We ran DFT-r2SCAN on Sn3TeSe3S2 (R3) and found that its volume per atom is 28.1 Å^3/atom.